BC8 germanium, (110) surface, 7.4 Å thick hydrogen-passivated film by GGA-PBE (remark: doubtful: it includes the strain energy of another functional's geometry) → surface energy relative to the bulk and H2 molecules 0.225 J/m²
diamond cubic Si [Fd-3m], (001) surface, 6.8 Å film, hydrogen-capped by AM05 → surface energy relative to the bulk and H2 molecules 0.459 J/m²
ordered Si0.5Ge0.5 [R3m, #160], (11-20) surface, 9.9 Å thick hydrogen-passivated film by GGA-PBE → surface energy relative to the bulk and H2 molecules 0.237 J/m²
ordered Sn0.5Ge0.5 [F-43m, #216], (110) surface, 10.8 Å thick hydrogen-passivated film by r²SCAN (remark: doubtful: it includes the strain energy of another functional's geometry) → surface energy relative to the bulk and H2 molecules 0.447 J/m²